Computed values

## HfO2(-111) (monoclinic, fluorinated surface, 18.3 F/nm²), reaction Hf* + 4 F* + 3 C2H6(g) → Hf vacancy + HfF(C2H5)3(g) + 3 HF(g) at a top Hf atom (originally bonded to 6 F; already out on the surface, 6.3 Å from its lattice site), rebuilt surface geometry, in-plane cell area 1.31 nm²
HSE06-D3(BJ)//r2SCAN+rVV10 results
remark: r2SCAN+rVV10 missed its lab check on which materials etch; the surface has many rebuilt forms, and lower ones may exist; the surface is metastable, as it has a lower form
ΔE_rxn per atom removed (overall reaction): 9.60 eV